{"formula": "ZrCoCu4", "sg": "F-43m", "case": "neutral Zr-on-Co antisite, 24-atom cell", "xc": "r²SCAN", "DOS near EF (about ±0.4 eV) [states/eV per atom]": 0.693, "spin polarization around the Fermi energy [%]": -24.24, "maximum site-projected spin moment [Bohr magnetons]": 1.708}